First-principles data

Q: What does r2SCAN give for Ca2Pd2Pt (No. 71)?
A: The CIE L* is 72, the CIE 1976 a* coordinate is 0.00, the b* coordinate in CIELAB colour space is -6 and the chroma (C*ab) is 6.

Task: estimate the HSE06 result for thortveitite-type calcium pyroarsenate (No. 12).
Answer: calculated smallest direct gap 5.71 eV and calculated SOC-corrected band gap 5.71 eV

Q: What does r2SCAN give for K3HoSi3O9 (No. 31)?
A: The conduction-band effective mass is 0.63 m₀.

Q: What does r2SCAN+rVV10 give for Rb2KPdO2 (Pnnm)?
A: The DOS effective mass md* of the conduction band is 18 m₀, the effective DOS Nc (T = 300 K) is 2e+21 cm⁻³, the gap to the next-higher conduction band in the same spin channel is 0.00 eV, the hole effective mass mh* is 11 m₀, the hole DOS mass mdh is 11 m₀ and the valence band effective density of states Nv at 300 K is 9.6e+20 cm⁻³.

Q: What does r2SCAN give for CuNiMnSe4 (No. 74)?
A: The Cu 3d projected DOS at the Fermi level (states/eV per Cu atom) is 0.26, the Ni 3d projected DOS at the Fermi level (states/eV per Ni atom) is 0.30, the Mn 3d projected DOS at the Fermi level (states/eV per Mn atom) is 0.31 and the Se 4p projected DOS at the Fermi level (states/eV per Se atom) is 0.46.

Task: estimate the r2SCAN result for Sc3HfAl8 (P3m1).
Answer: average QTAIM atomic volume of Sc 12.5 Å³, average QTAIM atomic volume of Hf 18.9 Å³ and average QTAIM atomic volume of Al 19.5 Å³

Task: estimate the r2SCAN result for Sc6Rh5Sn (No. 71).
Answer: average QTAIM atomic volume of Sc 10.5 Å³, average QTAIM atomic volume of Rh 24.3 Å³ and average QTAIM atomic volume of Sn 26.0 Å³

Task: estimate the r2SCAN result for Na3RhF6 (P21/c).
Answer: r2SCAN band gap before spin-orbit correction 2.77 eV

Task: estimate the r2SCAN result for CaPd2O4 (No. 88) (remark: metallic, and in good metals electrons carry most of the heat).
Answer: ratio of bulk modulus to shear modulus 3.08, longitudinal elastic wave velocity (vl) 4.98 km s⁻¹, shear-wave speed cs 2.37 km s⁻¹, average speed of sound 2.67 km s⁻¹, θD 346 K and minimal lattice thermal conductivity (k_min) 1.0 W/(m K)

Q: What does r2SCAN+rVV10 give for C20H14MnO10 (No. 2)?
A: The E_f is -0.50 eV atom⁻¹.

Q: What does r2SCAN+rVV10 give for chlorine dioxide (No. 61)?
A: The zz component of the Cl electric-field-gradient tensor in its principal axis system is 26.3 ×10²¹ V/m², the electric field gradient asymmetry η at the chlorine nucleus is 0.82, the modulus of the chlorine nuclear quadrupole coupling e²Qq/h is 52.0 MHz and the highest nuclear quadrupole resonance frequency of chlorine is 28.7 MHz.

Task: estimate the r2SCAN result for Gd3Si2S8Br (No. 15).
Answer: average QTAIM atomic volume of Gd 16.9 Å³, average QTAIM atomic volume of Si 5.2 Å³, average QTAIM atomic volume of S 27.2 Å³ and average QTAIM atomic volume of Br 35.8 Å³

Task: estimate the r2SCAN result for Fe2CoPt5 (No. 55).
Answer: DOS(EF) 0.47 per eV per atom

Task: estimate the r2SCAN result for Cu2SiSe3 (No. 44).
Answer: bulk modulus K 72 GPa

Q: What does r2SCAN give for PdAg3Au2 (No. 191)?
A: The DOS(EF) (with SOC) is 0.29 per eV per atom.

Task: estimate the r2SCAN result for Cu5Ge2 (No. 63).
Answer: number of electrons in occupied 3d states per Cu atom 9.7, centre of gravity of the occupied Cu 3d states with respect to the Fermi energy -3.35 eV, number of electrons in occupied 4s states per Ge atom 1.6, centre of gravity of the occupied Ge 4s states with respect to the Fermi energy -8.59 eV, number of electrons in occupied 4p states per Ge atom 3.2 and centre of gravity of the occupied Ge 4p states with respect to the Fermi energy -3.68 eV

Q: What does r2SCAN give for Y2CoPt (No. 26)?
A: The average volume per atom is 21.8 A^3/atom.

Task: estimate the r2SCAN result for Hf2TaBi (P4/mmm).
Answer: spectral position of the reflectivity minimum 500 nm and reflectivity at the dip 47 %

Task: estimate the r2SCAN result for CeAgPb (No. 186).
Answer: E_f -0.54 eV atom⁻¹

Q: What does r2SCAN+rVV10 give for CsTlI2Br6 (No. 2)?
A: The zz component of the I electric-field-gradient tensor in its principal axis system is 165 ×10²¹ V/m², the electric field gradient asymmetry η at the iodine nucleus is 0.01, the modulus of the iodine nuclear quadrupole coupling e²Qq/h is 2747 MHz and the highest nuclear quadrupole resonance frequency of iodine is 824 MHz.

Task: estimate the r2SCAN result for CaCe3P4 (No. 65).
Answer: real part of the relative permittivity at 633 nm 11 and absorptive part ε2 of the complex permittivity for 633 nm light 12

Task: estimate the r2SCAN result for Ca2AgF6 (P42/mnm).
Answer: linear pressure coefficient of Eg 10.9 meV/GPa, calculated ∂Eg/∂(ln V) -0.80 eV, calculated aV (lowest direct gap) -0.78 eV, volume scaling exponent of the magnetic moment 0.06 and bulk modulus −V(∂P/∂V) 73.4 GPa

Q: What does r2SCAN give for Hf8C3N4 (C2/m)?
A: The nearest-neighbour bond length d(Hf–N) is 2.24 Å and the nearest-neighbour bond length d(Hf–C) is 2.27 Å.

Task: estimate the r2SCAN result for LaAu2Sn2 (No. 139).
Answer: unscreened Drude ħω_p 4.94 eV, smallest principal Drude plasma energy ħω_p 2.07 eV, energy of the lowest-lying plasmon 12.31 eV, −Re(ε)/Im(ε) at a wavelength of 633 nm 0.07, solar energy absorption of an opaque layer 39 % and luminous transmittance T_lum for a 10 nm thin film 23 %